Cs2TeBr4Cl2 (I4/mmm); r²SCAN+rVV10; volume: 34.2 Å³/atom
RbBi3O4I2 (Amm2); r²SCAN shifted to the HSE06 gap; refractive index at 589 nm (along a): 2.51; refractive index at 589 nm (along b): 2.52; refractive index at 589 nm (along c): 2.31
LaNiN3 (Cmmm); DFT-r2SCAN; absorption of a small sphere in water (400 to 700 nm): 20 μm²/μm³; absorption of a small sphere in water (700 to 1350 nm): 8.3 μm²/μm³
CaNi2Ga2B (P4/mmm); DFT-r2SCAN; colour CIELAB (L*): 74; colour CIELAB (a*): -2; colour CIELAB (b*): 6; colour CIELAB (C*): 6
Na2CeBiSe4 (P2/m); r²SCAN+rVV10; electron effective mass: 0.37 m_e
Rb3Nd(BO3)2 (P-3m1); DFT-r2SCAN; nearest neighbours (B–O): 1.39 Å; nearest neighbours (Nd–O): 2.38 Å; nearest neighbours (Rb–O): 2.88 Å
BiPtTe (P213); r²SCAN+rVV10 (remark: metallic, and in good metals electrons carry most of the heat); electronic thermal conductivity by Wiedemann Franz at 300 K (r2SCAN): 21 W/(m K); bulk over shear modulus: 2.58; longitudinal sound speed: 3.59 km/s; transverse sound speed: 1.81 km/s; mean sound speed: 2.03 km/s; Debye temperature: 207 K; minimum lattice thermal conductivity: 0.47 W/(m K)
Cu2FeSiSe4 (I-42m); DFT-r2SCAN; mean Bader charge (Cu): 0.43 e; mean Bader charge (Fe): 0.94 e; mean Bader charge (Si): 2.04 e; mean Bader charge (Se): -0.96 e